Crystal & Space group & Theory & Result \\
\hline
SrMgPtZn₂ & Imm2, no. 44 & DFT-r2SCAN & average QTAIM charge of Sr 1.39 e; average QTAIM charge of Mg 1.46 e; average QTAIM charge of Pt -1.86 e; average QTAIM charge of Zn -0.49 e \\
Hf₂Mn & Cmcm, no. 63 & DFT-r2SCAN & calculated band-gap energy (incl. SOC) 0.00 eV \\